C4 Ge11 Si1 (Pm), N_C (site 1 of 4), 1 in every 8 substituted by PBEsol (remark: doubtful) → substitution energy -0.34 eV
Cu1 K2 Sb1 (Cmcm) by HSE06 → density 3.312 g/cm³, mean distance to the nearest neighbour 3.040 Å, lattice constant a 10.57 Å, lattice constant b 7.997 Å, lattice constant c 6.250 Å, mean distance from Cu to its 2 nearest neighbours 2.520 Å
Ta3NbC2N2 (P-6m2), (11-20) surface, 6.0 Å film by r2SCAN+SOC → work function 4.37 eV
Cs1 I4 In2 K1 (P2/m), neutral V_Cs, 32-atom host supercell, chemical potentials taken from the elemental phases by PBEsol → formation energy 2.94 eV
Mg3HgS4 (Cmmm), neutral S vacancy (next to 1 Hg and 5 Mg), 32-atom cell, from the pure elements by MS0 (remark: doubtful: it includes the strain energy of another functional's geometry) → formation energy 1.31 eV
Ca3Cu3AsPSb (P-62c) by r²SCAN → formation energy -0.81 eV/atom
HfNi2Si2 (I4/mmm), Mg substituting for Hf, 1 in 5 by PBEsol → substitution energy 2.15 eV
Au4 In2 Sb1(11-20) slab (R-3m), 5.4-Å-thick slab by r²SCAN → work function 4.52 eV
Mg1 Te3 Zn2 (Cc), Se_Te (site 3 of 3), 1 in every 18 substituted by r²SCAN → computed widest gap near the Fermi level 2.102 eV, computed gap between filled and empty levels 2.102 eV
C1 Si6 (R3m) by GFN1-xTB (tight binding) → density of states within about 0.4 eV of the Fermi level 0.096 states/eV per atom
C2 Mo3 N2 Zr1(010) slab (C2/m), 7.4-Å-thick slab by PBEsol → surface energy 2.81 J/m2
Co3 Mn4 Ni1(100) slab (I4/mmm), 6.0-Å-thick slab by PBEsol → surface energy 2.62 J/m2